Computed values

Compound & Functional & Remark & Activation barrier from the separately adsorbed reactants [eV] \\
\hline
the reaction NH* + O* → OH* + N* on N/Ti-terminated TiN(100) & r²SCAN+rVV10//rev-vdW-DF2 & the same calculation in rev-vdW-DF2 missed its lab check & 1.37 \\